crystal, system, method, remark, equilibrium charge state over the entire bandgap of amorphous InGaZn4O7 [e]
a-HfO2/a-InGaZn4O7 interface with a nearby oxygen vacancy, "z = 0.1 Å into amorphous InGaZn4O7, with z = 0 at interface 2", HSE, one site in one model; shallow levels aren't counted; a lower structure may be missing, 2
a-Al2O3/a-InGaZn4O7 interface with a nearby oxygen vacancy, "z = 3.9 Å into a-Al2O3 (z = 0 at interface 2), bonding neighbors: 4 Al", TASK, one site in one model; shallow levels aren't counted; a nearby site is lower; a lower state of another sort isn't counted; a lower structure may be missing, 2